- Sr3Ta2O8 (R-3m): r²SCAN conduction-band effective mass 0.44 m₀
- ordered In₀.₈Ga₀.₂As (I-4, no. 82): TASK conduction-band effective mass 0.04 m₀
- Bi2OSe2 (Cmc21): r²SCAN conduction-band effective mass 0.32 m₀
- BaZrS₃ (R-3c, no. 167): GGA-PBEsol (remark: doubtful) conduction-band effective mass 0.31 m₀
- Mg₂AlGaAs₂O₂ (Pc, no. 7): DFT-LDA conduction-band effective mass 0.16 m₀
- NaBO2 (C2/c): MGGAC conduction-band effective mass 0.59 m₀
- BaSrMg₄As₄ (C2/m, no. 12): vdW-DF3-opt1 (remark: doubtful) conduction-band effective mass 0.38 m₀
- Mg₂Zn₂S₃Te (P3m1, no. 156): r²SCAN conduction-band effective mass 0.21 m₀